Task: estimate the DFT-r2SCAN result for K2ZnO2 (space group Cmc21).
Answer: net moment 0.0 μB/atom

Q: What does G0W0 from r2SCAN (with r2SCAN's spin-orbit coupling added) give for Ra2WO5 (space group Pna21)?
A: The computed least direct gap by G0W0 with spin-orbit coupling is 4.89 eV and the computed excess of the least direct gap over the band gap by G0W0 with spin-orbit coupling is 0.11 eV.

Task: estimate the DFT-r2SCAN result for monoclinic Ac1 O4 Ta1 (space group No. 15).
Answer: shear modulus 45 GPa and Young's modulus 118 GPa

Q: What does DFT-r2SCAN give for GaRhO3 (space group R-3)?
A: The density is 7.19 g/cm³ and the cohesive energy is 4.79 eV/atom.

Q: What does DFT-r2SCAN give for tetragonal Cu4 K1 Se3 (space group No. 123)?
A: The phonon-limited resistivity at 300 K along the best direction in r2SCAN is 62.64 μΩ cm.

Q: What does DFT-r2SCAN give for Mo2CuBe3 (space group R-3m)?
A: The volume is 11 Å³/atom.

Task: estimate the r2SCAN+D4 result for orthorhombic Bi1 I3 (space group No. 63).
Answer: holes' least distance to the next band, among the states near their edge 0.01 eV, hole mass in the lightest direction 0.84 mₑ, hole mass in the heaviest direction 2.46 mₑ and holes' distance to the next band at their edge 0.20 eV

Task: estimate the DFT-r2SCAN result for trigonal Cu1 S2 Zr1 (space group No. 156).
Answer: computed band gap 0.0 eV

Q: What does DFT-PBE give for hexagonal In3 Li1 (space group No. 194)?
A: The energy of formation is -0.1 eV/atom.

Q: What does DFT (LDA) give for tetragonal Ag4 Y1 (space group No. 87)?
A: The energy of formation is -0.3 eV/atom.

Task: estimate the DFT-r2SCAN result for BeSeO4 (space group I-4).
Answer: energy of formation -1.4 eV/atom
In experiments on BeSeO4 (phase not stated), the formation enthalpy is -884.6 kJ/mol (single crystal, 298.15 K, solution calorimetry).

Q: What does phonons alone in PBEsol, at 300 K give for ThSi2-type YSi2?
A: The mean free path of electrons at 300 K is 5.1 nm.

Q: What does r2SCAN+rVV10 give for Ti2CF2 MXene?
A: The net moment is 0.0 μB/atom.

Task: estimate the DFT-r2SCAN result for tetragonal In1 Pd2 Y2 (space group No. 127).
Answer: density 7.63 g/cm³, energy above competing phases -12 meV/atom, cohesive energy 4.69 eV/atom and states at Fermi level 0.51 per eV per atom

Task: estimate the DFT-r2SCAN result for hexagonal Na5 Pb3 Sb1 (space group No. 193).
Answer: density 5.60 g/cm³, energy above competing phases 252 meV/atom, cohesive energy 1.95 eV/atom and states at Fermi level 0.52 per eV per atom

Task: estimate the DFT-r2SCAN result for Mg2CdAsN (space group P4/mmm).
Answer: net moment 0.0 μB/atom

Task: estimate the DFT-r2SCAN result for BaCdIn3 (space group I-4m2).
Answer: volume 29 Å³/atom

Task: estimate the r2SCAN, averaged at 300 K result for defect chalcopyrite ZnAl2Te4.
Answer: mean hole mass 0.712 mₑ

Task: estimate the PBEsol, Reuss's bound at 300 K result for Pt3Ga7 (space group Im-3m).
Answer: Reuss bulk modulus at 300 K by PBEsol 122.7 GPa

Q: What does DFT-HSE06 give for monoclinic Pb1 Sn1 Sr4 (space group No. 11)?
A: The computed least direct gap is 0.50 eV.

Q: What does PBEsol, harmonic give for orthorhombic Nb1 Sn1 Ta1 (space group No. 63) (element: Sn)?
A: The root-mean-square displacement of Sn along one axis at 298 K by PBEsol is 0.065 Å.

Q: What does DFT-r2SCAN give for tetragonal K1 O4 Re1 (space group No. 88) (remark: without LO-TO splitting)?
A: The top optical phonon is 998 cm-1.

Q: What does DFT-r2SCAN give for orthorhombic Ba2 Pd1 (space group No. 62)?
A: The spin polarisation of the current, negative for the minority spin is 0.0 %, the lowest plasma frequency of any direction is 1.48 eV, the highest plasma frequency of any direction is 2.54 eV, the resistivity times mean free path is 34.4 10⁻¹⁶ Ω m², the resistivity times mean free path, along the best axis is 26.5 10⁻¹⁶ Ω m² and the resistivity times mean free path, along the worst axis is 63.9 10⁻¹⁶ Ω m².

Q: What does DFT-r2SCAN give for triclinic Ga2 O7 Si2 (space group No. 2)?
A: The static permittivity is 8.

Task: estimate the r2SCAN+rVV10 result for monoclinic Cr1 Li1 Se6 Sn2 (space group No. 12).
Answer: energy of formation -0.7 eV/atom

Q: What does r2SCAN+rVV10 give for hexagonal Cl2 Cr2 Se1 (space group No. 194)?
A: The computed band gap is 0.0 eV.

Task: estimate the phonons at Γ and the response to a field (r2SCAN+rVV10) result for orthorhombic I1 Lu1 S1 (space group No. 59) (temperature: 300, carriers: holes, doping: 19).
Answer: static permittivity, as AMSET was given it 9.0 and polar phonon's effective energy 26 meV

Q: What does linear response in PBEsol give for hexagonal Al1 Hf1 Pt2 (space group No. 194)?
A: The electron-phonon coupling λ is 0.35.

Task: estimate the r2SCAN+rVV10 with independent particles and HSE06's gap, at long wavelengths result for rhombohedral Li4 Sb2 Sr1 (space group No. 166).
Answer: long-wave birefringence by independent particles 0.081 and long-wave refractive index by independent particles 2.85

Q: What does r2SCAN+rVV10, for the best-conducting or the mean polarisation give for tetragonal Lu1 Te3 (space group No. 129)?
A: The energy of the lowest plasmon for the best-conducting or the mean polarisation is 16.87 eV.

Task: estimate the DFT-PBEsol result for tetragonal Hg2 La1 Zn2 (space group No. 139).
Answer: density 10.36 g/cm³ and states at Fermi level 0.69 per eV per atom

Q: What does rev-vdW-DF2 give for tetragonal Au2 Br4 Li1 (space group No. 111)?
A: The energy of formation is -0.4 eV/atom.